Simulation summary

* Gd-doped antipolar orthorhombic Pbca Hf0.5Zr0.5O2 with 6.25% Gd on the cation sites and 1.56% charge-compensating O vacancies on the O sites, lattice-matched to the polar phase's (111) plane under -2% biaxial strain, own minimum-energy orientation, cation disorder from a single Hf15Zr15Gd2O63 SQS: r²SCAN+rVV10 (remark: not checked against measurements) ΔE relative to the polar Pca2_1 film -12.2 meV per formula unit
* monoclinic HfO2, space group P21/c, in-plane lattice fixed to the polar phase's (111) plane at +1% biaxial strain, most stable orientation of this phase: HSE06 on r²SCAN+rVV10 geometries (remark: not checked against measurements) ΔE relative to the polar Pca2_1 film 39.5 meV per formula unit